Computed values

compound  symmetry  case  functional  remark  result
indium(III) antimonide  -  (110) slab, film thickness ~9 Å  DFT-LDA  -  EA 4.07 eV
cubic rubidium telluride  -  neutral missing Rb atom, supercell of 24 atoms  DFT (PBEsol)  -  average outward displacement of the defect's nearest neighbors 0.117 Å; maximum change in position of a host atom 0.161 Å
LaOH  P4/nmm  -  DFT (PBE)  -  calculated electronic band gap 2.43 eV
WVS2Se2  P3m1  neutral O interstitial, supercell of 24 atoms  DFT (PBE)  -  total spin magnetic moment of the cell 0.624 μ_B; largest single-site spin moment (m_max) 0.301 μ_B
dizirconium silicide(101) surface  I4/mcm  10.3 Å thin film  DFT-LDA  -  work function 3.58 eV
ordered MoS0.5Se1.5  Pmn21  2D sheet, 1-layer slab  r2SCAN+rVV10  doubtful  EA 4.25 eV
zinc blende cadmium(II) oxide(110) surface  -  14.2 Å thin film  HSE06 hybrid DFT  -  ionization energy 6.55 eV
SnGe4STe4(11-20) surface  R3m  6.3 Å thin film  PET-MAD-S 1.6 (machine-learned potential)  -  γ_surf 0.43 J m-2